Computed values

La₃NbSn₂Sb₃ (P6₃/mcm, #193); DFT (r2SCAN); net magnetic moment: 0.00 μB per atom
LiAlSiI₃Br₅ (P2₁3, #198); DFT (r2SCAN); net magnetic moment: 0.00 μB per atom
Lu2Co3Si (P63/mmc); DFT (r2SCAN); net magnetic moment: 0.00 μB per atom
RhN (Fm3̄m, #225); DFT (r2SCAN) (remark: the magnetic order is undecided); net magnetic moment: 0.09 μB per atom